Formula; Symmetry; Case; Theory; Remark; Result
amorphous In-Zn mixed oxide with a molar In-to-Zn ratio of 1:5; -; O atom (bonded to 2 In and 2 Zn at 1.99 to 2.17 Å), quenched, defect-free, sample ID 4; r2SCAN with semicore states; "such values missed their lab check; a learned potential made the glass"; quadrupole coupling C_Q of ¹⁷O 2.88 MHz
quartz (SiO2); P3221; Ga_Si-Cu_i, charge -1, spin 1/2, about C1 symmetry, nucleus: Cu with 2 O at 1.96 to 2.29 Å and 1 Si at 2.34 Å, part of the defect and with the most spin; PBEsol on HSE06 geometries; "transition-metal guests' couplings missed their lab check; this charge is never the stable one"; "isotropic ⁶³Cu hyperfine coupling a 3175 MHz; axial ⁶³Cu hyperfine coupling b (A∥ = a + 2b) 32.8 MHz"
c-BN; -; K_B center; HSE06; "not converged with the cell's size; the host's gap may be too narrow"; "transition level above valence band (-1/-2) 3.14 eV; transition level below conduction band (-1/-2) 2.65 eV"
diamond cubic Si; Fd-3m; Au_Si-Sn_Si, total magnetization (μB): 2 for q = +1, 1 for q = 0; HSE06; "the spin is unsure; such barriers missed their lab check, and real ones can be far lower"; "Marcus capture barrier (electron capture at charge +1) 0.77 eV; Marcus capture barrier (hole capture at charge 0) 0.05 eV"
gaseous ZrCpBr; -; name: bromo(cyclopentadienyl)zirconium; binary-encounter-Bethe (BEB) theory on G0W0 levels//ωB97X-D3(BJ); not checked against measurements; "electron-impact ionization rate coefficient (Maxwellian electrons, kT = 2 eV) 2e-15 m³/s; electron-impact ionization rate coefficient (Maxwellian electrons, kT = 3 eV) 1e-14 m³/s; electron-impact ionization rate coefficient (Maxwellian electrons, kT = 5 eV) 4.8e-14 m³/s; electron-impact ionization rate coefficient (Maxwellian electrons, kT = 10 eV) 1.9e-13 m³/s"
4H-SiC; -; Cl_C-N_i, 4H polytype, charge -1, spin 1/2, on the hexagonal site of C, about Cs symmetry, nucleus: Si with 3 C at 1.90 Å, 1 Cl at 1.94 Å and 3 Si at 2.51 Å, with the most spin; PBEsol on HSE06 geometries; the isotropic part lacks core polarization; "isotropic ²⁹Si hyperfine coupling a -332 MHz; axial ²⁹Si hyperfine coupling b (A∥ = a + 2b) -22.0 MHz"
diffusion of the pair of substitutional As and a vacancy on Si sites along the Σ11 (113)[1-10] symmetric tilt grain boundary in fluorite CoSi2; -; -; PBEsol; "not checked against measurements; a lower path may exist"; "migration barrier (along [1-10]) 2.04 eV; migration barrier (along [33-2]) 2.48 eV; migration barrier in the easiest direction minus the bulk's 0.28 eV; migration barrier in the easiest direction minus the bulk's, plus the segregation energy -1.50 eV"
zero-bias junction of w-Al0.86Sc0.14N(0001) with Nb-terminated NbN(111) on both sides; -; 8 cation planes in the film, cation-ordered with zigzag chains of the minority species, lattice mismatch taken up by straining the rock-salt NbN, sharp-interface monodomain model; LDA on r2SCAN+rVV10 geometries; the same calculation in HSE06 missed its lab check; "electron barrier (interface that the polarization points away from) 0.85 eV; electron barrier (interface that the polarization points toward) 1.74 eV; hole barrier (interface that the polarization points away from) 2.55 eV; hole barrier (interface that the polarization points toward) 1.66 eV"
amorphous 2:3:1 indium-gallium-zinc oxide; -; "In atom (neighbours O at 2.08, 2.10, 2.13, 2.19 and 2.31 Å; nearest metal Ga at 3.03 Å; 5.51 Å from the defect) at an O vacancy holding one H (charge 0; as H on metal; the missing O was bonded to 1 In and 2 Ga; nearest metals Ga at 1.8 Å, Ga at 2.0 Å, In at 2.5 Å, In at 2.6 Å and Ga at 3.5 Å)"; HSE06 on r2SCAN geometries; "a learned potential made the glass; it may ionize in a larger cell; this form is never the stable one in HSE06"; "net s spin on the atom (in its PAW sphere) 0.011 electrons; net p spin on the atom (in its PAW sphere) 0.002 electrons; net d spin on the atom (in its PAW sphere) 0.000 electrons"
HfN(110)/Pca2_1-Hf0.5Zr0.5O2(001)/HfN(110) heterostructure under short-circuit boundary conditions; -; 8 cation layers, ordered alloy, rock-salt HfN strained to match the film, abrupt interfaces, single domain, polarization referenced to cubic fluorite; r2SCAN+rVV10; "not checked against measurements; the electrode is strained by up to 5.1%"; out-of-plane polarization in the film's middle as a share of the bulk's 92 %
zincblende SiGe; F-43m; Co_Si center, an ordered alloy, charge -1, spin 1, about Cs symmetry, nucleus: Si with 4 Ge at 2.39 to 2.41 Å, 3.93 Å from the atom with the most spin, mean of 4 alike; HSE06; -; "net spin on the atom (in its Voronoi cell) 0.017 electrons; net s spin on the atom (in its PAW sphere) 0.002 electrons; net p spin on the atom (in its PAW sphere) 0.004 electrons; net d spin on the atom (in its PAW sphere) 0.001 electrons"
wurtzite GaN; P63mc; Li_Ga-F_i, total magnetization (μB): 0 for q = +1, 1 for q = 0; HSE06; "the same atoms are lower as another defect; the spin is unsure; may be a broken-symmetry spin state; from an extrapolated curve; such values missed their lab check"; "relaxation energy (charge +1, from the geometry of charge 0) 0.73 eV; Huang Rhys factor (charge +1, from the geometry of charge 0) 22"
4H-SiC(11-20)/SiO2 interface structure; -; "Si atom (bonded to 2 O at 1.62 to 1.84 Å and 2 C at 1.85 to 1.87 Å; 1.9 Å from the defect's centre; 0.7 Å into the 4H-SiC from the interface) at a C vacancy (charge +2; 0.8 Å into the 4H-SiC from the interface) in a stack"; HSE06 ΔSCF; "atoms' shifts narrowly missed their lab check; one small model of the interface; atoms move off their sites; the frozen core made Si's shifts 12% too large in test molecules"; core-level Si 2p binding-energy shift (relative to the mean line inside the 4H-SiC without the defect) 2.84 eV
Ta4N5; I4/m; oxygen trapped by the tantalum vacancy; r²SCAN; not checked against measurements; "log10 of the vacancies per host atom needed to trap half of the O (100 °C) -9.2; log10 of the vacancies per host atom needed to trap half of the O (400 °C) -5.3; log10 of the vacancies per host atom needed to trap half of the O (800 °C) -3.5"
bare WC(0001), ending in W; -; ordered monolayer of the carboxylic acid C11H5F17O2 (R-COOH → RCOO* + ½ H2, R = 1H,1H,2H,2H-perfluorodecyl), 2.28 molecules per nm², 1 per cell; rev-vdW-DF2; "this kind of calculation missed its lab check; such tilts were far too large; a carboxylate has bent over, and binds through its carbon too"; tilt of the tails from the surface normal 57 degrees
reaction CoCp(CO)* → Co(Cp)* + CO* on Co(0001); -; -; RPBE//rev-vdW-DF2; -; activation barrier from the adsorbed reactant 0.27 eV